Relaxed structures from a DFT study of N on O's site near the interface of amorphous HfO2 on amorphous InGa3Zn2O8

They can include metastable forms and reference structures, such as a clean host or a free molecule. Learned potentials proposed many of the starting structures, and made any amorphous part.

A periodic cell (Ga30Hf40In10NO159Zn20, charge +4, net moment 1 μB), relaxed in r2SCAN:
260
Lattice="11 0 0 0 11 0 0 0 25.96" pbc="T T T"
O 6.339 8.369 0.001
Ga 0.873 4.85 0.221
O 0.641 1.389 0.407
Ga 1.865 9.342 0.563
O 4.413 10.918 0.634
O 4.558 5.699 0.74
O 10.333 5.827 0.946
O 0.517 8.099 0.864
O 3.49 8.43 0.9
Zn 4.906 1.812 0.978
In 9.672 2.414 0.993
O 7.766 9.902 1.343
O 1.905 5.605 1.629
O 7.244 5.822 1.718
Zn 7.364 0.784 1.804
Zn 7.151 7.927 1.778
In 9.86 9.745 1.822
O 1.12 10.391 1.912
Ga 1.472 1.329 2.121
O 3.263 1.963 2.079
Zn 5.791 4.533 2.054
Ga 4.611 9.767 2.109
O 6.279 2.606 2.183
Zn 2.783 3.848 2.271
Ga 0.562 6.81 2.295
O 9.434 0.829 2.381
In 3.545 6.8 2.449
O 9.076 7.701 2.367
O 0.889 3.18 2.452
O 8.938 3.674 2.486
Ga 8.968 5.55 2.562
O 5.362 8.082 2.808
O 5.848 0.046 3.009
O 1.779 7.869 3.201
O 4.213 4.768 3.288
O 3.43 10.18 3.463
Zn 7.628 2.873 3.645
O 10.677 5.79 3.561
Zn 4.123 1.042 3.691
Ga 1.576 9.714 3.678
O 1.231 0.79 4.01
Ga 0.427 4.15 3.972
O 10.36 9.601 3.95
O 8.257 5.918 4.349
In 10.134 0.768 4.399
In 9.095 7.888 4.5
Ga 6.769 10.644 4.543
O 3.772 6.911 4.685
Ga 5.603 7.822 4.677
O 7.181 8.892 4.737
O 8.055 0.998 4.795
O 10.354 2.959 4.905
O 1.853 4.642 5.129
Ga 3.673 5.016 5.069
O 3.671 2.143 5.158
O 6.878 3.369 5.365
O 1.743 9.412 5.527
Ga 7.358 5.127 5.726
O 6.06 6.417 5.765
Ga 2.913 8.08 5.824
O 5.825 0.411 5.958
In 1.941 1.314 5.956
Zn 5.042 2.798 6.304
O 4.684 8.754 6.279
O 10.848 0.228 6.412
Ga 7.419 1.542 6.516
O 9.741 7.87 6.469
Zn 0.134 9.186 6.565
Ga 10.383 3.411 6.668
O 4.263 4.526 6.756
Zn 1.66 5.197 7.068
Ga 4.749 10.437 7.092
O 10.727 5.107 7.191
O 2.177 7.187 7.22
O 3.062 0.133 7.326
O 0.989 2.649 7.26
O 8.991 2.398 7.378
Zn 5.756 7.289 7.41
O 8.061 5.272 7.463
O 8.107 10.858 7.487
Ga 9.52 6.445 7.594
Ga 9.738 0.623 7.789
O 6.355 2.367 7.787
O 0.567 9.441 8.505
O 7.13 7.916 8.595
Ga 4.292 4.521 8.711
Ga 7.334 9.711 8.716
Ga 2.157 10.354 8.73
O 4.627 6.602 8.828
O 5.613 10.487 8.77
In 7.68 3.623 8.94
O 2.461 5.089 8.863
Ga 2.926 7.246 8.915
Zn 0.721 2.185 9.046
O 3.996 2.711 9.124
Zn 5.501 1.464 9.312
O 10.011 7.019 9.326
O 3.396 9.12 9.308
O 10.087 1.087 9.498
O 6.001 4.626 9.63
O 1.77 0.689 9.898
Ga 0.306 8.247 9.872
In 6.258 6.644 10.236
O 1.699 7.089 10.283
O 8.349 10.038 10.28
O 9.102 4.164 10.354
O 7.245 1.894 10.604
O 0.954 3.251 10.568
Ga 1.626 5.124 10.577
Ga 4.54 9.882 10.646
Ga 8.73 0.809 10.726
Ga 9.479 5.913 10.76
In 2.969 2.225 10.864
O 4.645 0.748 11.044
O 6.048 8.834 11.226
O 8.097 6.963 11.331
O 3.126 4.351 11.384
Zn 0.685 0.198 11.485
O 0.442 9.254 11.461
O 0.06 5.517 11.642
Ga 7.907 8.792 11.601
In 10.37 3.234 11.968
O 5.281 6.359 12.033
Zn 5.876 2.03 12.052
O 3.549 9.218 12.127
O 9.914 1.057 12.188
O 2.131 1.089 12.576
Ga 4.316 4.952 12.572
Zn 5.054 8.096 12.837
Ga 1.27 8.23 12.766
O 2.175 6.633 13.062
O 6.723 0.456 13.197
O 4.753 3.144 13.19
O 8.541 9.279 13.189
O 1.097 3.638 13.383
O 9.432 4.374 13.456
Zn 3.162 10.467 13.453
O 10.733 7.48 13.598
N 6.007 10.611 13.61
Hf 0.259 5.518 13.804
Zn 9.579 10.788 13.77
Hf 2.436 2.378 14.147
O 4.291 5.458 14.378
O 2.076 8.874 14.413
Zn 9.155 7.957 14.496
Hf 3.116 7.027 14.85
O 4.925 8.157 14.796
O 3.496 0.625 14.892
O 0.271 10.637 14.978
O 6.812 2.654 15.12
Hf 5.307 3.964 15.312
Hf 8.617 4.213 15.363
O 1.635 5.664 15.361
O 9.278 2.327 15.454
O 10.023 5.684 15.533
O 8.796 10.885 15.549
O 1.199 2.035 15.637
O 6.016 10.74 15.645
O 3.416 3.221 15.746
O 6.876 5.282 15.653
O 8.012 8.012 16.002
Hf 10.546 1.051 16.308
Hf 7.548 1.177 16.278
Hf 6.155 8.725 16.314
Hf 1.158 9.363 16.273
Hf 4.251 0.343 16.689
O 2.618 7.776 16.712
O 10.802 7.899 16.689
Hf 0.49 5.967 16.997
O 0.057 3.912 17.057
Hf 1.946 3.091 17.253
O 5.356 4 17.316
O 2.402 10.512 17.44
O 8.403 4.183 17.472
O 5.489 7.159 17.519
O 10.525 10.251 17.532
O 5.93 1.208 17.676
O 4.805 9.637 17.684
Hf 6.811 5.513 17.838
Hf 9.072 8.503 17.752
O 9.005 1.457 17.873
O 2.185 4.977 17.97
O 7.474 9.783 17.96
O 3.404 1.832 18.079
O 0.548 1.698 18.202
Hf 3.674 7.941 18.464
O 8.228 6.828 18.595
Hf 9.987 3.477 18.732
O 10.717 5.698 18.885
Hf 5.256 2.835 18.973
O 1.659 7.594 19.1
Hf 10.072 0.269 19.266
Hf 2.742 0.352 19.482
Hf 6.537 10.987 19.456
O 6.144 4.684 19.595
O 10.046 8.472 19.561
O 3.836 6.348 19.671
O 6.95 2.066 19.855
Hf 1.723 5.615 19.907
O 4.684 0.887 20.049
O 3.402 9.431 19.983
O 0.797 3.774 20.115
O 8.844 4.422 20.115
O 0.861 10.664 20.066
O 8.393 10.802 20.282
O 9.938 1.983 20.379
Hf 9.413 6.401 20.401
O 4.12 3.413 20.512
Hf 0.845 8.691 20.623
O 6.181 9.731 21.016
O 2.331 1.569 21.09
Hf 7.596 3.333 21.319
Hf 4.697 5.295 21.265
O 0.33 6.715 21.281
O 8.073 7.631 21.328
Hf 0.542 2.333 21.525
O 2.604 5.544 21.734
Hf 4.372 9.007 21.902
Hf 8.161 9.56 21.912
O 5.293 7.16 22.033
O 10.316 9.455 21.978
Hf 4.183 2.008 22.101
O 6.576 4.87 22.094
O 2.319 8.377 22.087
O 9.071 5.558 22.355
O 6.187 2.138 22.488
O 4.155 10.935 22.511
O 8.693 2.804 22.927
O 4.2 3.975 22.954
Hf 7.258 6.629 22.962
O 0.484 3.514 23.104
Hf 1.666 6.708 23.115
O 0.452 0.947 23.232
O 8.727 10.74 23.531
O 7.283 8.641 23.551
Hf 10.728 10.152 23.805
Hf 9.641 4.389 23.896
O 3.186 1.712 24.038
O 0.395 8.19 23.984
O 4.301 8.899 24.014
Hf 7.115 2.14 24.381
O 3.152 6.337 24.4
O 0.344 5.772 24.503
O 5.851 5.936 24.504
O 6.086 0.267 24.595
Hf 3.946 10.837 24.569
Hf 1.28 2.195 24.674
O 8.591 6.404 24.665
Hf 4.182 4.463 24.855
O 1.926 10.297 24.961
O 8.088 3.819 25.134
Hf 7.531 9.964 25.198
O 5.467 2.961 25.392
Hf 10.232 7.333 25.403
Hf 4.692 7.444 25.372
O 10.703 3.495 25.51
O 9.633 9.37 25.503
O 2.365 3.809 25.56
Zn 7.269 5.414 25.826
O 8.17 1.175 25.876

A periodic cell (Ga30Hf40In10NO159Zn20, charge +5), relaxed in r2SCAN:
260
Lattice="11 0 0 0 11 0 0 0 25.96" pbc="T T T"
O 6.328 8.371 0.007
Ga 0.879 4.859 0.202
O 0.637 1.382 0.403
Ga 1.873 9.343 0.549
O 4.431 10.911 0.627
O 4.564 5.696 0.736
Zn 4.918 1.809 0.944
O 10.333 5.828 0.944
O 0.53 8.096 0.85
O 3.496 8.427 0.895
In 9.678 2.405 0.979
O 7.777 9.888 1.35
O 1.906 5.6 1.62
O 7.259 5.817 1.712
Zn 7.37 0.771 1.795
Zn 7.168 7.914 1.763
In 9.877 9.745 1.817
O 1.133 10.381 1.916
Zn 5.79 4.533 2.036
Ga 1.487 1.317 2.106
O 3.275 1.955 2.05
Ga 4.626 9.75 2.089
O 6.27 2.602 2.184
Zn 2.797 3.842 2.22
Ga 0.569 6.812 2.283
O 9.444 0.823 2.383
In 3.55 6.79 2.433
O 9.107 7.707 2.354
O 0.912 3.16 2.456
O 8.963 3.664 2.484
Ga 8.997 5.542 2.527
O 5.373 8.067 2.802
O 5.875 0.03 3.009
O 1.793 7.858 3.195
O 4.21 4.758 3.285
O 3.459 10.173 3.456
Zn 4.162 1.043 3.634
Zn 7.636 2.864 3.611
O 10.7 5.781 3.557
Ga 1.621 9.695 3.678
O 1.26 0.767 4.011
Ga 0.462 4.148 3.957
O 10.376 9.598 3.972
O 8.284 5.938 4.314
In 10.162 0.767 4.383
In 9.121 7.889 4.484
Ga 6.794 10.62 4.534
O 3.777 6.898 4.691
Ga 5.607 7.801 4.657
O 8.083 0.978 4.808
O 7.191 8.866 4.761
O 10.395 2.957 4.912
O 3.724 2.117 5.127
Ga 3.671 5.007 5.063
O 1.86 4.611 5.163
O 6.912 3.379 5.337
O 1.782 9.373 5.541
Ga 7.392 5.136 5.662
O 6.048 6.372 5.737
In 2.002 1.288 5.924
Ga 2.924 8.025 5.869
O 5.872 0.378 5.978
Zn 5.099 2.81 6.224
O 4.7 8.735 6.302
O 10.89 0.229 6.409
Ga 7.444 1.503 6.516
O 9.798 7.832 6.459
Zn 0.145 9.193 6.528
Ga 10.491 3.389 6.662
O 4.213 4.467 6.786
Ga 4.773 10.429 7.096
Zn 1.77 5.066 7.159
O 3.092 0.121 7.328
O 1.102 2.64 7.262
O 2.243 7.069 7.257
O 9.067 2.401 7.386
O 10.809 5.033 7.361
O 8.116 5.307 7.406
Zn 5.792 7.303 7.358
O 8.142 10.888 7.522
Ga 9.624 6.426 7.594
O 6.385 2.409 7.739
Ga 9.799 0.612 7.791
O 0.609 9.385 8.49
O 7.118 7.961 8.578
In 7.815 3.661 8.746
Ga 4.396 4.498 8.727
Ga 7.344 9.746 8.731
Ga 2.198 10.288 8.704
O 4.713 6.495 8.762
O 5.618 10.537 8.81
Zn 0.836 2.157 9.045
O 2.578 5.019 9.028
Ga 2.984 7.132 8.956
O 4.164 2.732 9.288
O 3.452 9.033 9.254
Zn 5.681 1.52 9.39
O 9.981 6.996 9.366
O 10.224 1.024 9.495
O 6.181 4.614 9.78
O 1.89 0.644 9.887
Ga 0.336 8.194 9.858
In 6.287 6.752 10.206
O 1.71 7.032 10.291
O 8.37 10.062 10.278
O 7.414 1.983 10.386
O 0.94 3.23 10.583
O 8.816 4.221 10.589
Ga 4.566 9.821 10.576
Ga 8.804 0.821 10.673
Ga 1.677 5.075 10.718
In 3.005 2.204 10.912
Ga 9.449 5.958 10.855
O 4.726 0.716 11.101
O 6.08 8.883 11.22
Zn 0.69 0.18 11.416
O 8.066 7.023 11.398
O 0.384 9.241 11.432
Zn 6.969 3.661 11.498
Ga 7.915 8.868 11.641
O 0.027 5.455 11.657
O 4.927 6.574 11.743
O 3.045 4.186 11.755
In 10.354 3.217 12.022
O 3.579 9.338 12.09
O 9.906 1.062 12.18
O 2.093 1.095 12.547
Ga 4.459 5.038 12.513
N 5.324 0.983 12.625
O 6.372 0.578 12.746
Ga 1.047 8.223 12.822
Zn 4.994 8.166 12.817
O 5.748 3.78 12.935
O 1.994 6.648 13.066
O 8.42 9.423 13.243
O 9.293 4.389 13.432
O 0.879 3.581 13.489
O 10.5 7.45 13.529
Zn 3.019 10.424 13.484
Hf 0.169 5.516 13.84
Zn 9.556 10.869 13.827
Hf 2.238 2.312 14.205
O 4.251 5.516 14.309
O 1.958 8.878 14.373
Zn 9.026 8.042 14.517
O 4.846 8.206 14.741
Hf 3.035 7.03 14.807
O 3.382 0.601 14.895
O 0.259 10.691 14.992
O 6.772 2.635 15.21
Hf 5.347 4.032 15.235
O 9.243 2.275 15.417
Hf 8.573 4.169 15.379
O 1.578 5.669 15.357
O 9.982 5.655 15.547
O 3.399 3.24 15.562
O 6.874 5.318 15.627
O 5.958 10.751 15.64
O 8.794 10.816 15.62
O 1.14 2.029 15.739
O 7.927 8.019 16.028
Hf 7.469 1.094 16.282
Hf 6.081 8.774 16.279
Hf 1.112 9.394 16.301
Hf 10.481 1.055 16.377
Hf 4.237 0.356 16.671
O 2.567 7.808 16.667
O 10.736 7.926 16.656
Hf 0.441 6 17.009
O 0.039 3.931 17.072
Hf 1.934 3.139 17.269
O 5.304 4.046 17.253
O 8.37 4.202 17.473
O 5.424 7.183 17.482
O 2.362 10.538 17.453
O 10.519 10.266 17.578
O 5.892 1.228 17.697
O 4.743 9.647 17.662
Hf 6.774 5.567 17.81
Hf 9.017 8.55 17.754
O 8.971 1.462 17.895
O 3.383 1.875 18.048
O 2.162 5.023 17.958
O 7.43 9.845 17.966
O 0.524 1.742 18.251
Hf 3.624 7.965 18.441
O 8.191 6.866 18.589
Hf 9.953 3.506 18.742
Hf 5.239 2.891 18.933
O 10.679 5.717 18.882
O 1.605 7.621 19.063
Hf 10.041 0.3 19.312
Hf 6.509 0.037 19.477
Hf 2.712 0.383 19.472
O 6.081 4.756 19.542
O 10.006 8.501 19.559
O 3.79 6.398 19.676
O 6.92 2.117 19.849
Hf 1.695 5.648 19.912
O 4.651 0.916 20.046
O 3.362 9.454 19.97
O 0.775 3.809 20.116
O 8.798 4.455 20.106
O 0.837 10.7 20.093
O 8.36 10.847 20.315
O 9.895 2.027 20.407
Hf 9.382 6.424 20.396
O 4.11 3.437 20.488
Hf 0.82 8.715 20.613
O 6.157 9.747 21.016
O 2.318 1.603 21.087
Hf 4.685 5.316 21.24
Hf 7.606 3.329 21.334
O 0.31 6.738 21.269
O 8.045 7.642 21.328
Hf 0.531 2.362 21.526
O 2.584 5.555 21.73
Hf 4.35 9.016 21.886
Hf 8.132 9.569 21.918
O 5.278 7.171 22.033
O 10.29 9.469 21.971
Hf 4.179 2.021 22.077
O 6.569 4.879 22.057
O 2.297 8.389 22.073
O 9.062 5.562 22.354
O 6.188 2.143 22.488
O 4.141 10.945 22.499
O 8.695 2.805 22.944
O 4.198 3.987 22.933
Hf 7.246 6.628 22.957
O 0.487 3.528 23.11
Hf 1.658 6.723 23.108
O 0.443 0.959 23.227
O 8.711 10.751 23.536
O 7.279 8.639 23.561
Hf 10.712 10.165 23.795
Hf 9.639 4.401 23.904
O 3.19 1.726 24.031
O 0.38 8.202 23.974
O 4.293 8.906 24.002
Hf 7.121 2.136 24.377
O 3.143 6.34 24.397
O 0.34 5.784 24.502
O 5.847 5.933 24.495
O 6.087 0.27 24.59
Hf 3.949 10.847 24.554
Hf 1.282 2.194 24.668
O 8.588 6.403 24.665
Hf 4.179 4.462 24.833
O 1.934 10.31 24.958
O 8.094 3.814 25.147
Hf 7.526 9.962 25.203
O 5.473 2.969 25.381
Hf 10.226 7.345 25.397
Hf 4.687 7.448 25.353
O 10.712 3.498 25.509
O 9.632 9.38 25.503
O 2.371 3.808 25.563
Zn 7.261 5.41 25.818
O 8.166 1.169 25.887

A periodic cell (Ga30Hf40In10NO159Zn20, charge +5), relaxed in r2SCAN:
260
Lattice="11 0 0 0 11 0 0 0 25.96" pbc="T T T"
O 6.34 8.373 0.009
Ga 0.876 4.851 0.227
O 0.641 1.379 0.398
Ga 1.872 9.338 0.559
O 4.415 10.914 0.63
O 4.565 5.7 0.735
O 10.334 5.824 0.949
O 0.537 8.084 0.861
O 3.496 8.428 0.9
Zn 4.911 1.808 0.974
In 9.678 2.412 0.992
O 7.773 9.899 1.355
O 1.909 5.601 1.635
O 7.249 5.822 1.722
Zn 7.37 0.783 1.807
Zn 7.158 7.925 1.78
In 9.868 9.746 1.827
O 1.123 10.383 1.909
Ga 1.475 1.322 2.11
O 3.264 1.957 2.065
Zn 5.798 4.529 2.054
Ga 4.617 9.759 2.103
O 6.283 2.602 2.185
Zn 2.786 3.839 2.254
Ga 0.572 6.81 2.301
O 9.444 0.828 2.38
O 0.889 3.172 2.443
In 3.552 6.793 2.445
O 9.088 7.7 2.363
O 8.95 3.673 2.487
Ga 8.978 5.549 2.556
O 5.367 8.076 2.807
O 5.855 0.04 3.002
O 1.791 7.864 3.209
O 4.215 4.754 3.278
O 3.439 10.177 3.46
Zn 7.639 2.869 3.635
O 10.685 5.789 3.563
Zn 4.133 1.039 3.67
Ga 1.59 9.711 3.677
O 1.241 0.786 4.001
Ga 0.429 4.144 3.961
O 10.368 9.598 3.958
O 8.27 5.914 4.348
In 10.146 0.766 4.391
In 9.101 7.885 4.497
Ga 6.78 10.638 4.53
O 3.782 6.89 4.682
Ga 5.61 7.811 4.669
O 7.186 8.887 4.743
O 8.067 0.993 4.784
O 10.361 2.958 4.908
O 3.683 2.15 5.131
O 1.85 4.627 5.131
Ga 3.669 4.993 5.054
O 6.9 3.36 5.365
O 1.756 9.402 5.528
Ga 7.369 5.125 5.719
O 6.071 6.412 5.762
Ga 2.914 8.057 5.81
O 5.837 0.413 5.945
In 1.955 1.327 5.933
Zn 5.066 2.784 6.268
O 4.688 8.745 6.273
O 10.874 0.229 6.403
Ga 7.435 1.551 6.495
O 9.743 7.869 6.472
Zn 0.137 9.184 6.545
Ga 10.399 3.417 6.667
O 4.271 4.501 6.74
Zn 1.669 5.183 7.07
Ga 4.75 10.438 7.06
O 10.736 5.102 7.232
O 2.184 7.164 7.212
O 3.072 0.142 7.306
O 1.009 2.653 7.25
O 9.008 2.398 7.381
Zn 5.767 7.3 7.396
O 8.066 5.268 7.463
O 8.133 10.866 7.464
Ga 9.523 6.446 7.592
Ga 9.765 0.629 7.771
O 6.366 2.358 7.775
O 0.574 9.432 8.497
O 7.163 7.904 8.589
Ga 7.339 9.707 8.643
Ga 4.299 4.486 8.672
Ga 2.168 10.341 8.692
O 5.622 10.479 8.744
O 4.635 6.581 8.794
In 7.698 3.61 8.912
O 2.485 5.063 8.875
Ga 2.935 7.23 8.902
Zn 0.78 2.177 9.033
O 4.002 2.688 9.133
Zn 5.521 1.458 9.3
O 9.987 7.036 9.337
O 3.397 9.107 9.29
O 10.136 1.062 9.485
O 5.999 4.582 9.616
O 1.817 0.669 9.886
Ga 0.322 8.235 9.859
In 6.237 6.583 10.197
O 8.373 10.018 10.238
O 1.701 7.067 10.262
O 9.09 4.16 10.355
O 7.285 1.863 10.583
O 0.966 3.232 10.567
Ga 1.65 5.101 10.583
Ga 4.543 9.882 10.611
Ga 8.774 0.799 10.69
Ga 9.496 5.9 10.748
In 2.999 2.204 10.879
O 4.702 0.736 11.055
O 6.008 8.741 11.109
Zn 0.724 0.181 11.446
O 8.1 6.926 11.372
Ga 7.838 8.705 11.394
O 3.105 4.309 11.467
O 0.369 9.249 11.462
O 0.064 5.489 11.633
In 10.364 3.228 11.943
O 5.294 6.323 12.011
Zn 5.94 1.962 12.072
O 3.597 9.257 12.12
O 9.959 1.039 12.165
O 2.133 1.085 12.573
Ga 4.394 4.886 12.563
Zn 4.999 8.052 12.78
Ga 1.079 8.242 12.836
O 2.034 6.665 13.068
O 8.053 9.703 13.055
N 6.929 10.443 13.09
O 7.186 0.624 13.196
O 4.901 3.144 13.192
O 1.044 3.612 13.408
O 9.419 4.337 13.465
O 10.493 7.47 13.497
Zn 3.136 10.447 13.46
Hf 0.237 5.48 13.779
Zn 9.655 0.068 13.862
Hf 2.39 2.349 14.181
O 4.243 5.448 14.353
O 1.983 8.876 14.403
O 4.862 8.16 14.742
Hf 3.058 7.015 14.815
O 3.482 0.617 14.886
Zn 9.336 7.564 14.939
O 0.291 10.696 15.007
O 6.83 2.642 15.217
Hf 5.31 3.966 15.302
O 1.583 5.658 15.343
O 9.288 2.233 15.389
Hf 8.591 4.128 15.374
O 9.977 5.695 15.527
O 6.882 5.268 15.612
O 8.806 10.786 15.564
O 1.192 2.044 15.685
O 3.4 3.232 15.726
O 5.999 10.71 15.671
O 7.934 8.018 16.056
Hf 7.511 1.065 16.291
Hf 6.071 8.722 16.272
Hf 1.135 9.39 16.302
Hf 10.549 1.069 16.386
O 10.718 7.915 16.639
Hf 4.263 0.337 16.686
O 2.545 7.761 16.685
O 0.054 3.944 17.041
Hf 0.5 5.993 17.025
Hf 1.956 3.121 17.271
O 5.341 4.014 17.301
O 2.377 10.534 17.446
O 8.406 4.195 17.459
O 5.431 7.137 17.491
O 4.736 9.597 17.635
O 10.532 10.26 17.574
O 5.912 1.209 17.706
Hf 6.795 5.538 17.824
Hf 9.008 8.563 17.808
O 8.986 1.444 17.877
O 2.175 5.019 17.967
O 7.452 9.854 18.001
O 3.394 1.848 18.086
O 0.526 1.742 18.23
Hf 3.63 7.934 18.453
O 8.196 6.858 18.608
Hf 9.987 3.521 18.743
O 10.687 5.704 18.88
Hf 5.254 2.865 18.971
O 1.609 7.608 19.071
Hf 10.062 0.304 19.31
Hf 6.546 0.043 19.512
Hf 2.745 0.367 19.496
O 6.103 4.741 19.565
O 10.019 8.495 19.575
O 3.795 6.375 19.692
O 6.95 2.111 19.866
Hf 1.708 5.638 19.933
O 3.395 9.434 19.971
O 4.682 0.906 20.067
O 0.798 3.796 20.11
O 8.809 4.447 20.096
O 0.857 10.688 20.081
O 8.399 10.848 20.338
O 9.924 2.029 20.395
Hf 9.392 6.411 20.41
O 4.121 3.428 20.513
Hf 0.833 8.709 20.636
O 6.187 9.751 21.042
O 2.334 1.591 21.093
Hf 4.693 5.305 21.267
O 0.32 6.726 21.275
O 8.072 7.638 21.344
Hf 7.622 3.34 21.353
Hf 0.547 2.352 21.538
O 2.591 5.544 21.748
Hf 4.37 9.012 21.901
Hf 8.163 9.565 21.94
O 5.293 7.168 22.035
O 10.324 9.463 21.988
Hf 4.19 2.019 22.107
O 6.574 4.875 22.08
O 2.311 8.38 22.077
O 9.061 5.536 22.348
O 6.198 2.144 22.493
O 4.145 10.941 22.506
O 8.705 2.798 22.955
O 4.207 3.986 22.955
Hf 7.255 6.628 22.97
O 0.494 3.529 23.108
Hf 1.667 6.715 23.131
O 0.457 0.957 23.227
O 8.739 10.741 23.55
O 7.294 8.637 23.57
Hf 10.742 10.16 23.821
Hf 9.642 4.399 23.918
O 3.194 1.719 24.041
O 0.393 8.193 23.989
O 4.302 8.901 24.009
Hf 7.118 2.139 24.394
O 3.153 6.343 24.404
O 0.344 5.776 24.51
O 5.857 5.938 24.502
O 6.089 0.265 24.594
Hf 3.95 10.839 24.567
Hf 1.287 2.2 24.675
O 8.6 6.392 24.661
Hf 4.185 4.465 24.86
O 1.926 10.295 24.956
O 8.092 3.817 25.153
Hf 7.537 9.969 25.214
O 5.47 2.963 25.395
Hf 10.233 7.338 25.413
Hf 4.698 7.449 25.372
O 10.712 3.494 25.513
O 9.644 9.373 25.518
O 2.37 3.811 25.566
Zn 7.268 5.414 25.832
O 8.171 1.169 25.884
